Crystal & Case & Theory & Remark & V(r = 0.35 Å) [eV] & V(r = 0.4 Å) [eV] & V(r = 0.45 Å) [eV] & V(r = 0.5 Å) [eV] & V(r = 0.6 Å) [eV] & V(r = 0.7 Å) [eV] \\
\hline
isolated neutral Mo–Au atom pair & lowest state found, E(AB) − E(A) − E(B) & scalar-relativistic Hartree-Fock & not checked against measurements & 11070.4 & 7608.6 & 5300.8 & 3768.8 & 2057.4 & 1196.5 \\